## 3R-copper indium oxide
optB88-vdW results
ΔE_f: -1.31 eV/atom